Calculated properties

compound; system; method; remark; vacuum level step across the film (positive-polarization side minus negative-polarization side) [eV]
freestanding (011)-oriented Hf0.5Zr0.5O2 thin film 8 cation layers thick, cut from the ferroelectric orthorhombic Pca2_1 phase; P ∥ c, alt. Hf/Zr planes, O swapped for NH on both sides, 3 per side per 37 Å²; LDA on r²SCAN+rVV10 geometries; "not checked against measurements; it may have no barrier to the lower form; sensitive to the arrangement of H; only metastable"; -0.56